formula  case  method  remark  result
gas-phase reaction Ta(CH3O)5 → Ta(CH3O)3(HCHO) + CH3OH  -  transition-state theory on ωB97M-V//PBE0-D3(BJ) with Lindemann falloff  this method missed its lab check on main-group rates  log10 k(T, p) in s⁻¹ for T = 300 °C, p = 100 Pa, bath gas N<sub>2</sub> -5.4
out-diffusion of oxygen at the (111) face of copper  2.0 O atoms/nm², from its most stable site up to 2.15 Å deep to that on the surface  BEEF-vdW + harmonic transition-state theory on rescaled rev-vdW-DF2 geometries and vibrations  -  log₁₀(k/s⁻¹) at 200 °C 12.5; log₁₀(k/s⁻¹) at 300 °C 12.5; log₁₀(k/s⁻¹) at 400 °C 12.5